DFT results

LiNbO3 (R3c), LiNbO3-type structure, in tension along [10-11], other stresses relaxed by RPBE -> true tensile stress at 1% strain 1.02 GPa, true tensile stress at 2.5% strain 2.41 GPa, true tensile stress at 5% strain 4.36 GPa, true tensile stress at 6.2% strain 4.81 GPa